{"compound": "K2TiF6", "space_group": "P-3m1", "method": "DFT-r2SCAN", "band gap pressure coefficient [meV/GPa]": 4.7, "calculated band-gap deformation potential dE_g/d ln V [eV]": -0.16, "calculated direct band gap deformation potential ∂E_g,dir/∂ln V [eV]": -0.06, "modulus of hydrostatic compression [GPa]": 33.7}